Calculations on a gain peak (mostly the antisymmetric C-H stretch of CH3 bonded to Ga) in the infrared difference spectrum (after less before, reacting groups only, field normal to the surface, 20 cm-1 line width) of the step Hf-O-H* + GaMe3 → Hf-O-GaMe2* + CH4 (earlier: HfCl4 binds at O-H and loses Cl as HCl, then H2O replaces the grafted group's Cl with OH, releasing HCl (three times)) on hydroxylated α-cristobalite SiO₂(101) (single silanols, 4.9 OH/nm²) (simulation cell of 1.6 nm²) with r²SCAN+rVV10 (remark: such values missed their lab check in r2SCAN+rVV10; the product may have lower forms) yield a harmonic frequency ω of 3111 cm⁻¹.